We ran r2SCAN on r2SCAN+rVV10 geometries on one triplet O2 molecule in amorphous Ga2O3 (at one cell's lowest site, centred 2.13 Å from the nearest atom of the undisturbed glass, closest contact O to O 2.50 Å) (remark: not checked against measurements; a learned potential made the glass; bonds of the glass change; the search can miss sites where the gas takes an electron or reacts) and found that its binding energy of the dissolved species in the host (free gas as zero, negative if bound) is 0.94 eV.
When the (H_i–In_Hf) defect complex in monoclinic HfO2 (P21/c, No. 14) (net spin 0 μB at charge 0 and 1 μB at charge -1) is calculated with r2SCAN meta-GGA (remark: one charge is never the lowest (negative U); one charge would lose its carrier to a band; from an extrapolated curve; such values missed their lab check), the lattice relaxation energy in charge state -1, starting from the relaxed structure of charge state 0 is 0.65 eV and the Huang–Rhys factor in charge state -1, starting from the geometry of charge state 0 is 19.
When the decomposition CHCHCHCHC* → CHCHC* + C2H2* on Si/Ti-terminated C54-structured TiSi2(131) (axes a < b < c) is calculated with rev-vdW-DF2 (remark: not checked against measurements), the ΔE_rxn (species adsorbed separately) is -0.04 eV.
We ran r2SCAN meta-GGA on the point defect Mn_Hf in HfSiO4 (I41/amd, No. 141) (net spin 3 μB at charge 0 and 4 μB at charge -1) (remark: this method missed its lab check) and found that its trap level Et − Ev (−/0) is 1.10 eV and its trap depth Ec − Et (−/0) is 4.89 eV.